| crystal | space group | system | theory | remark | result |
|---|---|---|---|---|---|
| stannite Cu2CdSnTe4 | - | F substitutional on Te (F_Te), in the growth environment that most promotes this defect | r²SCAN+rVV10 with HSE06 band edges | - | formation energy for EF in the middle of the band gap 1.68 eV |
| monoclinic Br4 I1 Mn1 | C2/c, No. 15 | - | r²SCAN+U+rVV10 | - | closest Mn–Br contact distance 2.57 Å; closest I–Br contact distance 2.66 Å |
| rhombohedral Ba3 In4 O9(01-12) slab | R32, No. 155 | terminated by a half layer of BaO, with O beneath | DFT (r2SCAN) | - | E_surf 0.81 J/m2 |
| RbSn2Br5 | I4/mcm | (101) surface, ending in half a plane of Br over Br and Sn, from the bulk band edges | hybrid DFT (HSE06) | - | VBM depth below vacuum 6.68 eV |
| trirutile Cr2WO6(110) slab | - | terminated by O (out of 3 O), with 2 O (out of 3 O) and Cr4W2O6 beneath, from the bulk band edges | r²SCAN+U | - | VBM depth below vacuum 7.06 eV |
| monoclinic bismuth orthoborate (BiBO3) | P21/c, No. 14 | F substitutional on O (F_O), on the 4e position, fractional coordinates 0.17, 0.62, 0.47 | hybrid DFT (HSE06) | further charges may be stable | (+1/−1) charge transition level above the VBM 3.24 eV; (+1/−1) charge transition level below the CBM 1.19 eV |
| cubic Fe2 Zn20 Zr1(100) slab | Fd-3m, No. 227 | terminated by 4 Zn, with Zn beneath | DFT (r2SCAN) | - | WF 4.35 eV |
| hexagonal Ba1 C1 F2 O3 Zn1 | P63/m, No. 176 | Al substitutional on Zn (Al_Zn) | r²SCAN with HSE06 band edges | - | no-phonon line energy for hole trapping by the defect in charge state 0 6.06 eV; Franck–Condon shift for hole capture at charge 0 2.58 eV; average vibrational quantum for hole capture by a center of charge 0 95 meV; lower bound on the Huang–Rhys factor S for hole capture in charge state 0 27.2; classical barrier for nonradiative hole capture in charge state 0 1.17 eV; photoluminescence peak energy for radiative recombination of a valence-band hole with the defect in charge state 0 3.48 eV |
| trigonal Au2 Ga2 Mg1 Sr1(10-10) slab | P-3m1, No. 164 | SrMg-terminated, with AuGa beneath | DFT (r2SCAN) | - | WF 2.71 eV |
| tetragonal ordered ZnTe0.5Se0.5 | I-42d, No. 122 | N substitutional on Te (N_Te) | hybrid DFT (HSE06) | - | (0/−1) charge transition level above the VBM 0.06 eV; (0/−1) charge transition level below the CBM 2.23 eV |
| SnVO(PO4) | P-1 | (010) surface, ending in half a plane of O over V, from the bulk band edges | hybrid DFT (HSE06) | - | VBM depth below vacuum 5.87 eV |
| tetragonal BST 50/50 (BaSrTi2O6) | P4/mmm, No. 123 | neutral vacant Ti site (Va_Ti), Ti-rich regime | DFT (r2SCAN) | - | formation energy 13.76 eV |
| TexSe1−xO3 (x = 0.875) | R-3c, No. 167 | configurationally random alloy | DFT (r2SCAN) | - | volume per atom 11.3 Å³/atom |
| orthorhombic lithium metatantalate (LiTaO3) | Pnma, No. 62 | vacant O site (Va_O), 4c site (0.39, 0.25, 0.69), most favorable growth conditions for this defect | r²SCAN with HSE06 band edges | further charges may be stable | formation energy (charge +2, Fermi level at VBM) -5.55 eV; formation energy (charge +1, Fermi level at VBM) -1.78 eV; formation energy (charge 0, Fermi level at VBM) 2.27 eV |
| tetragonal Be1 Mg1 Se2(101) slab | I-42d, No. 122 | terminated by a half layer of Se, with Mg beneath | DFT (r2SCAN) | - | E_surf 0.65 J/m2 |
| triclinic Ca5 Ge3 O11 | P-1, No. 2 | N substitutional on O (N_O), 2i Wyckoff site with reduced coordinates (0.37, 0.34, 0.42) | r²SCAN with HSE06 band edges | - | (+1/0) charge transition level above the VBM 0.01 eV; (+1/0) charge transition level below the CBM 5.18 eV; (0/−1) charge transition level above the VBM 1.60 eV; (0/−1) charge transition level below the CBM 3.59 eV |